DFT results

[HSE06 + spin-orbit coupling] zinc chromate(VI) in Cmcm, free holes: maximum PF/τ at room temperature = 5.9 ×10¹⁰ W/(m K² s), maximum PF/τ at 600 K = 22 ×10¹⁰ W/(m K² s), maximum PF/τ at 900 K = 37 ×10¹⁰ W/(m K² s)
[r2SCAN + spin-orbit coupling] stannite-type CdCu₂SnTe₄, free holes (remark: The undoped crystal's own electrons and holes change the coefficient by 10 μV/K or more up to 10¹⁹ per cm³ at 300 K, up to 10²⁰ at 600 K and up to 10²⁰ at 900 K, and the second set's often at heavier doping and lower temperature too. Those values, of which some even have their sign reversed, hang on the gap, and on giving electrons and holes the same relaxation time. r2SCAN usually makes a gap too narrow. HSE06 gives these bands a gap of 0.51 eV): maximum PF/τ at 600 K with a Seebeck coefficient of at least 100 μV/K in magnitude = 15 ×10¹⁰ W/(m K² s), maximum PF/τ at 900 K with a Seebeck coefficient of at least 100 μV/K in magnitude = 35 ×10¹⁰ W/(m K² s)
[r2SCAN + spin-orbit coupling] O₆ScTaZr in P4₂nm, mobile electrons: maximum PF/τ at room temperature = 21 ×10¹⁰ W/(m K² s), maximum PF/τ at 600 K = 39 ×10¹⁰ W/(m K² s), maximum PF/τ at 900 K = 47 ×10¹⁰ W/(m K² s)
[HSE06 + spin-orbit coupling] Ta2Rh2InSb in I-42d, holes: maximum PF/τ at room temperature = 7.7 ×10¹⁰ W/(m K² s), maximum PF/τ at 600 K = 22 ×10¹⁰ W/(m K² s), maximum PF/τ at 900 K = 35 ×10¹⁰ W/(m K² s)
[HSE06 + spin-orbit coupling] As₂S₆SnTl₂ in P3̄, mobile electrons: maximum PF/τ at 600 K with a Seebeck coefficient of at least 100 μV/K in magnitude = 6.8 ×10¹⁰ W/(m K² s)
[r2SCAN + spin-orbit coupling] CuPtRhS₄ in Imma, mobile electrons (remark: The undoped crystal's own electrons and holes change the coefficient by 10 μV/K or more up to 10¹⁸ per cm³ at 600 K and up to 10¹⁹ at 900 K, and the second set's often at heavier doping and lower temperature too. Those values hang on the gap, and on giving electrons and holes the same relaxation time. r2SCAN usually makes a gap too narrow. HSE06 gives these bands a gap of 1.32 eV): maximum PF/τ at room temperature = 14 ×10¹⁰ W/(m K² s), maximum PF/τ at 600 K = 43 ×10¹⁰ W/(m K² s), maximum PF/τ at 900 K = 72 ×10¹⁰ W/(m K² s)
[r2SCAN + spin-orbit coupling] CdCu₂GeS₂Te₂ in C2, free holes (remark: The undoped crystal's own electrons and holes change the coefficient by 10 μV/K or more up to 10¹⁸ per cm³ at 600 K and up to 10¹⁹ at 900 K, and the second set's often at heavier doping and lower temperature too. Those values, of which some even have their sign reversed, hang on the gap, and on giving electrons and holes the same relaxation time. r2SCAN usually makes a gap too narrow. HSE06 gives these bands a gap of 0.97 eV): maximum PF/τ at room temperature with a Seebeck coefficient of at least 100 μV/K in magnitude = 7.3 ×10¹⁰ W/(m K² s)
[HSE06 + spin-orbit coupling] AsRuTe in P2₁/c, mobile electrons: maximum PF/τ at room temperature with a Seebeck coefficient of at least 100 μV/K in magnitude = 19 ×10¹⁰ W/(m K² s)
[HSE06 + spin-orbit coupling] AlSiTe in R3̄m, free holes: maximum PF/τ at room temperature = 4.0 ×10¹⁰ W/(m K² s), maximum PF/τ at 600 K = 11 ×10¹⁰ W/(m K² s), maximum PF/τ at 900 K = 18 ×10¹⁰ W/(m K² s)
[r2SCAN + spin-orbit coupling] B₂BiO₆Sc in R3̄, free holes: maximum PF/τ at room temperature = 28 ×10¹⁰ W/(m K² s), maximum PF/τ at 600 K = 45 ×10¹⁰ W/(m K² s), maximum PF/τ at 900 K = 50 ×10¹⁰ W/(m K² s)
[r2SCAN + spin-orbit coupling] AsInTeZn in R3m, free holes (remark: The undoped crystal's own electrons and holes change the coefficient by 10 μV/K or more up to 10¹⁸ per cm³ at 600 K and up to 10¹⁹ at 900 K, and the second set's often at heavier doping and lower temperature too. Those values hang on the gap, and on giving electrons and holes the same relaxation time. r2SCAN usually makes a gap too narrow. HSE06 gives these bands a gap of 0.81 eV): maximum PF/τ at room temperature = 5.5 ×10¹⁰ W/(m K² s), maximum PF/τ at 600 K = 18 ×10¹⁰ W/(m K² s), maximum PF/τ at 900 K = 39 ×10¹⁰ W/(m K² s)
[HSE06 + spin-orbit coupling] La₂N₆SrTa₂ in I4/mmm, free holes: maximum PF/τ at room temperature = 6.1 ×10¹⁰ W/(m K² s), maximum PF/τ at 600 K = 17 ×10¹⁰ W/(m K² s), maximum PF/τ at 900 K = 29 ×10¹⁰ W/(m K² s)